First-principles data

Ti-site co-substituted SrTiO$_{3}$ perovskite (1 In + 1 Ta, 4-f.u. cell) (lowest arrangement found, stress-free, space group P1, pseudocubic axes a ≤ b ≤ c, single domain at 0 K and fixed strain) was studied in DFT (LDA) (remark: the same calculation in r2SCAN+rVV10 missed its lab check; a very soft mode makes the permittivity uncertain along one axis; the cell is polar, so this may be a frozen ferroelectric's response; omits the quantum motion that keeps real SrTiO3 non-polar), where its mean static relative permittivity equals 109, its static k-value in the a direction equals 96.2, its zero-frequency dielectric constant for E ∥ b equals 155 and its static k value in the c direction equals 74.3.
Within transition-state theory on ωB97M-V//r²SCAN+rVV10, the reaction Si-H* + Ru(tmm)(CO)3 → Si-Ru(CO)3(tmm·H)* (Ru(tmm)(CO)3 = tricarbonyl(trimethylenemethane)ruthenium) on Si$_{0.5}$Ge$_{0.5}$(100)-(2×1):H (1 H per dimer atom) (1.22 nm² cell, gas at 10 Pa) (remark: r2SCAN+rVV10 missed its lab check on sticking probabilities; from a constrained structure, not a true saddle; one random arrangement of the alloy; with estimated vibrations) is found to have a common logarithm of the forward reaction rate coefficient (per second, from the adsorbed state) at 250 °C of -7.9.
Within r²SCAN on r²SCAN+rVV10 geometries, a surface Mo atom (bonded to 10 Mo, and to 2 C and Ru of the adsorbate; 0.1 Å above the adsorbate-free surface's top heavy atom; one of 2 alike) beside intact adsorbed Ru(EtCp)2 on adsorbate-free Mo(110) (coverage 0.89 per nm²) (remark: partly dissociated, with a bond stretched by over 18%) is found to have a net Bader charge of the molybdenum atom in the ground state of 0.38 e and a Bader atomic charge q(Mo) in the core-hole final state, hole charge counted of -0.10 e.
Within rev-vdW-DF2, the reaction CH2CCCHCHCH* → CH2CCCHCHC* + H* on Al/Ir-terminated IrAl(110) is found to have a carbon-hydrogen distance in the activated complex (bond being broken) of 1.34 angstrom, a ν‡ (magnitude of the imaginary frequency, fixed slab) of 39 cm⁻¹, a q$_{ads}$(TS), net Bader charge of -1.15 e and a ZPE correction to the forward barrier of -0.12 eV.
Within hybrid DFT (HSE06), an arsenic–fluorine defect pair (AsN–FN) in wurtzite GaN (in its lowest form at each charge) (remark: not checked against measurements) is found to have a relaxation volume (charge state +2, electron reservoir at the VBM) of 23.6 Å^3, a relaxation volume in charge state +2 with the Fermi level at the conduction band minimum of 35.8 Å^3, a ∂E^f/∂ε$_{biax}$, (001) plane, tensile ε > 0, q = +2, E$_{F}$ = VBM of -524 meV/%, a dE_f/dε for uniaxial stress ∥ [100] (ε > 0 in tension, q = +2, E$_{F}$ = E$_{VBM}$, min. over orientations) of -185 meV/% and a max. dE_f/dε over orientations (uniaxial stress ∥ [100], tensile ε > 0, q = +2, E$_{F}$ = E$_{VBM}$) of -164 meV/%.
vacancy-compensated Nd-doped Pca2₁ Hf$_{0.5}$Zr$_{0.5}$O$_{2}$, Nd on 12.5% of cation sites and vacancies on 3.12% of O sites (stress-free, one quasi-random Hf14Zr14Nd4O62 cell) was studied in hybrid DFT (HSE06) (remark: not checked against measurements), where its mean high-frequency relative permittivity equals 4.44.
Within ωB97M-V//ωB97X-D3(BJ), the gas-phase dissociative ionization e⁻ + CH2OMe → HCHO⁺ + CH3 + 2 e⁻ (parent molecule: methoxymethyl radical) (remark: not checked against measurements) is found to have an E$_{th}$ (thermochemical, 0 K) of 11.13 eV.
Within r²SCAN on HSE06 geometries, iron at the silicon position (FeSi) in 4H-CSi (4H polytype, charge -2, spin 2, on the hexagonal site of Si, about Cs symmetry, nucleus: Fe with 4 C at 2.04 to 2.05 Å, part of the defect and with the most spin) (remark: transition-metal guests' couplings missed their lab check; sensitive to the k-mesh; the orbital term is left out, and may be large) is found to have an A$_{iso}$(⁵⁷Fe) of -5.92 MHz and an anisotropic ⁵⁷Fe hyperfine coupling constant b (A∥ = a + 2b) of 4.54 MHz.
An N atom (bonded to 2 C and Hf) of intact adsorbed HfCp(NMe2)3 on a-HfO$_{2}$ (6.7 OH/nm²) (coverage 0.84 per nm²) was studied in PBEsol ΔSCF on r²SCAN+rVV10 geometries (remark: its lab check passed, but had no case like this; one small patch, and a learned potential made the glass; at best metastable, as a reacted form is lower; a bond of the surface opens), where its BE(N 1s) relative to E$_{vac}$ of the surface prior to adsorption (single-line experimental calibration) equals 402.36 eV.
the first transition state for cleavage of the Si–O bond in the SiO$_{2}$ cluster model Si(OSiH$_{3}$)F$_{2}$-OSiH$_{3}$ by H$_{2}$F$_{3}$⁻ in aqueous solution (3 further explicit waters, etchant at 1 mol/L, associative path; at this point: Si-F forms and H transfer) was studied in B3LYP-D4/C-PCM, where its length of the Si–O bond to the leaving group equals 1.608 angstrom, its imaginary frequency magnitude equals 163 cm⁻¹, its silicon–fluorine separation along the forming bond equals 2.378 angstrom and its angle θ between the incipient bond and the bond to the leaving group (LG) equals 80 degrees.
O trapped at a vacancy in Au (Fm-3m) (O next to 3 Au) was studied in PBEsol on rescaled r²SCAN geometries (remark: not checked against measurements), where its E$_{b}$ of interstitial O to the vacancy (no ZPE, E$_{b}$ > 0 for attraction) equals 0.62 eV and its vacancy trap binding energy for the oxygen interstitial (attraction positive, r2SCAN ZPVE included) equals 0.64 eV.
polar orthorhombic (Pca21) ZrO2 with N on 3.12% of the anion sites and H on 3.12% of the anion sites (stress-free, Zr32O60N2H2 cell) was studied in r²SCAN+rVV10, where its cell volume per cation equals 33.97 Å^3 and its d$_{polar}$, anion average, referenced to fluorite sites equals 0.281 angstrom.
Within rev-vdW-DF2//r²SCAN+rVV10, the etch step (*O)2SiF(OH) + HF(g) + H2O(g) → (*O)SiF2(OH) + *OH + H2O(g) (HF breaking the Si-O back bond, with H2O as the proton's relay) on a-SiO$_{2}$ with 4.1 OH/nm² (at a site where one Si atom starts bonded to F at 1.59, O at 1.59, O at 1.61, O at 1.63 Å, 1.45 nm² cell) (remark: r2SCAN+rVV10 missed its lab check on barriers; a better way to the gas may need less; one patch of a glass that a learned potential made; one site of one small amorphous model; the reference surface relaxed to a lower form; the surface is metastable, as it has a lower form) is found to have a largest cumulative energy rise from any state to a later one on the reaction and desorption pathway of 0.90 eV.
Within CCSD(T)//ωB97X-D3(BJ), the homogeneous gas reaction in which MoO$_{2}$I$_{2}$ and Al(CH$_{3}$)$_{2}$Cl swap ligands to yield MoO$_{2}$ClI and Al(CH$_{3}$)$_{2}$I (remark: not checked against measurements) is found to have a H(products) − H(reactants) at 298 K of 18.6 kJ/mol.
A C atom (bonded to 3 H and Al, and to Ni of the surface; C-Al 2.14 Å, C-surface Ni 2.15 Å) of intact adsorbed AlMe3 on clean NiSi(010) surface (indexed in Pnma with b as the shortest axis) (coverage 0.89 per nm²) was studied in RPBE ΔSCF on r²SCAN+rVV10 geometries (remark: its lab check passed, but had no case like this; the thin slab distorts; the surface is metastable, as it has a lower form; at best metastable, as a reacted form is lower), where its C 1s binding energy (referenced to the Fermi level, calibrated to one measured line) equals 283.80 eV.
Within HSE06 on r²SCAN geometries, an In atom (neighbours O at 2.07, 2.10, 2.13, 2.19 and 2.27 Å; nearest metal Zn at 2.98 Å; 4.03 Å from the defect) at an O vacancy (charge +1; the missing O was bonded to 2 In and 2 Zn; nearest metals Zn at 1.8 Å, In at 2.1 Å, Zn at 2.2 Å, In at 2.9 Å and Zn at 3.0 Å) in amorphous In-Zn oxide (In:Zn = 1:3) (remark: a learned potential made the glass; it may ionize in a larger cell; this form is never the stable one in HSE06) is found to have a spin-up minus spin-down s-electron count in the atomic PAW sphere of 0.002 electrons, a spin-up minus spin-down p occupancy of the atom's PAW sphere of 0.001 electrons and a d component of the site-projected spin magnetisation (PAW sphere) of 0.000 electrons.
Si-substituted HfO$_{2}$ (monoclinic, P21/c) with a Si cation fraction of 6.25% (clamped to the polar phase's (001) plane at -2% biaxial strain, in its own lowest orientation, one quasi-random Hf30Si2O64 cell) was studied in r²SCAN+rVV10, where its mass density equals 10.051 g cm⁻³ and its effective frequency of the polar lattice vibrations equals 347 cm⁻¹.
the loss of H⁻ from C$_{6}$HF$_{5}$ on gas-phase electron attachment to leave neutral C$_{6}$F$_{5}$ (parent molecule: pentafluorobenzene) was studied in r²SCAN-D4//ωB97X-D3(BJ) (remark: not checked against measurements), where its E$_{th}$ (thermochemical, 0 K) equals 4.16 eV.
Within ωB97X-D3(BJ), the homogeneous gas reaction in which WOCl$_{4}$ and AlH$_{3}$ swap ligands to yield WH(O)Cl$_{3}$ and AlH$_{2}$Cl is found to have a change in entropy from reactants to products at 298 K and 1 bar of 32.0 J/(mol K) and a zero-point energy difference (products minus reactants) of 7.1 kJ/mol.
the step in which adsorbed CHCHCCH and adsorbed O react to give adsorbed CHCCHC and adsorbed OH on Ru(10-11) was studied in harmonic transition-state theory on r²SCAN+rVV10//rev-vdW-DF2 (remark: the same calculation in rev-vdW-DF2 missed its lab check on barriers), where its log10 of the forward rate constant in site⁻¹ s⁻¹ at 200 °C and unit coverages equals -1.4, its log10 of the forward rate constant in site⁻¹ s⁻¹ at 300 °C and unit coverages equals 1.2, its log10 of the forward rate constant in site⁻¹ s⁻¹ at 400 °C and unit coverages equals 3.0 and its log10 of the site-normalized backward rate constant in s⁻¹ at unit coverages, 300 °C equals 2.7.
gaseous SeO2Br2 (name: dibromodioxoselenium) was studied in binary-encounter-Bethe (BEB) theory on Hartree-Fock orbitals with an ωB97M-V threshold (remark: not checked against measurements), where its total electron-impact ionization cross section at 100 eV equals 11.8 Å², its total electron-impact ionization cross section at 200 eV equals 9.51 Å², its total electron-impact ionization cross section at 500 eV equals 5.64 Å² and its total electron-impact ionization cross section at 1000 eV equals 3.43 Å².
AlMe2Cl adsorbed on amorphous Al2O3 with 7.2 OH per nm² (coverage 0.90 per nm², intact) was studied in HSE06-D3//r²SCAN+rVV10 (remark: not checked against measurements; one small patch, and a learned potential made the glass; counts from the monomer, though the vapour can be largely dimers; the surface is metastable, as it has a lower form; a bond of the surface opens), where its adsorption energy, defined as E(adsorbate/surface) − E(surface) − E(free adsorbate) equals -2.32 eV.
Li migration by the vacancy mechanism in Al3Sc (Pm-3m) (on Al's site, paired with a vacancy of Al, rich limits set by the pure elements or spontaneous vacancies, ignoring other compounds) was studied in RPBE on r²SCAN geometries (remark: the same calculation in r2SCAN missed its lab check; diffusion in real samples may be far faster), where its Q with thermal equilibrium vacancies (Al-rich limit) equals 2.39 eV and its Q with thermal equilibrium vacancies (Sc-rich limit) equals 1.81 eV.
Within LAK on r²SCAN geometries, a Zn atom (neighbours O at 1.94, 1.94 and 1.97 Å; nearest metal Ga at 2.62 Å; 5.56 Å from the defect) at an O vacancy holding one H (charge 0; as H on metal; the missing O was bonded to 2 Ga and 2 Zn; nearest metals Zn at 1.8 Å, Zn at 2.2 Å, Ga at 2.7 Å, Ga at 3.1 Å and Ga at 3.4 Å) in a-In–Ga–Zn–O with cation ratio In:Ga:Zn = 1:3:6 (remark: a learned potential made the glass; this form is never the stable one in HSE06) is found to have a spin-up minus spin-down s-electron count in the atomic PAW sphere of 0.027 electrons, a spin-up minus spin-down p occupancy of the atom's PAW sphere of 0.031 electrons and a d component of the site-projected spin magnetisation (PAW sphere) of 0.024 electrons.
a two-atom system of uncharged Zr and Ta in free space (lowest electronic state found, head-on collision, by centre-of-mass energy) was studied in scalar-relativistic MP2 (remark: not checked against measurements), where its apsis of the collision at 300 eV equals 0.932 angstrom, its apsis of the collision at 1000 eV equals 0.698 angstrom and its apsis of the collision at 3000 eV equals 0.516 angstrom.
Within r²SCAN+rVV10, the P21/c monoclinic phase of HfO$_{2}$ with Pb dopants at 6.25% of cation sites and charge-neutralizing O vacancies at 3.12% of sites (stress-free, one quasi-random Hf30Pb2O62 cell) is found to have a lattice parameter β of the monoclinic cell of 98.6 degrees and a cell volume per cation of 34.58 Å^3.
a parallel bilayer of WSe2 sliding from AbA BcB to AbA CaC stacking (sites lettered from the bottom, anions in capitals) was studied in DFT (LDA) (remark: the same calculation in r2SCAN+rVV10 missed its lab check), where its shear domain-wall width w from the Frenkel-Kontorova (FK) model equals 3.87 nm.
Within B2GP-PLYP-D3(BJ)//ωB97X-D3(BJ), the gas-phase dissociative ionization e⁻ + SiMe3(acac) → SiMe3 + acac⁺ (rearranged) + 2 e⁻ (acac: acetylacetonato) (remark: not checked against measurements) is found to have an E$_{th}$ (thermochemical, 0 K) of 12.60 eV.
Within DFT (r2SCAN), an O atom (bonded to 3 Zn; 2.81 Å from the defect) at an O vacancy holding one H (charge -1; as H on metal; the missing O was bonded to 1 Ga and 3 Zn; nearest metals Zn at 1.5 Å, Zn at 1.6 Å, Zn at 1.8 Å, Zn at 2.0 Å and Zn at 3.3 Å) in amorphous Ga-Zn oxide (Ga:Zn = 1:2) (remark: not checked against measurements; a learned potential made the glass; metals trap two of the electrons, and in HSE06 such forms are almost never as stable as charge +1; without the cell's charged background, about 0.2 eV higher per unit of positive charge; with the core hole its sign may differ) is found to have an initial-state contribution to the O 1s binding energy shift from the average over O atoms in the defect-free film of -0.45 eV and an initial-state oxygen 1s core-electron binding energy minus that of the same atom without the defect of 0.08 eV.
Within r²SCAN with a full core hole, an O atom (neighbours In at 2.04 Å (which has 5 O), In at 2.08 Å (6 O), In at 2.09 Å (5 O)) in a-In–Ga–Zn–O with cation ratio In:Ga:Zn = 10:1:1 (defect-free, quenched sample 4, 1 eV broadening, energy scale calibrated to ZnO's measured peak) (remark: such values missed their lab check; a learned potential made the glass) is found to have an E$_{peak}$ (O K-edge XAS, peak 5 of 5) of 544.2 eV.
Antimony at the arsenic position (SbAs) in B3 AlAs (neutral) was studied in DFT (PBEsol), where its Sb–Al distance to the 4 nearest Al neighbors equals 2.60 angstrom and its spring constant along the Sb–Al axis for each of the 4 nearest Al atoms equals 6.3 eV/Å².
Within rev-vdW-DF2, DEZn adsorbed on clean Al(111) (coverage 0.91 per nm², intact) (remark: at best metastable, as a reacted form is lower in r2SCAN+rVV10) is found to have a d$_{min}$(Zn_ads-Al_surf) of 2.62 angstrom.